DFT results

When As_Al (q = 0) in AlGaPAs (P3m1) (36-atom cell, from the pure elements) is calculated with PBEsol, the defect formation energy is 2.37 eV. When V_Ta (q = 0) in RhRu2Ta (P4/mmm) (32-atom cell, from the pure elements) is calculated with PBEsol, the defect formation energy is 5.06 eV. When H_i (q = 0) in SnGaBa2P (P-1) (30-atom cell, from the pure elements) is calculated with r2SCAN, the defect formation energy is 0.31 eV. When a neutral Al-on-Zn antisite in Mg6ZnAl (P-6m2) (48-atom cell, from the pure elements) is calculated with HSE06 (remark: doubtful: it includes the strain energy of another functional's geometry), the defect formation energy is 0.19 eV.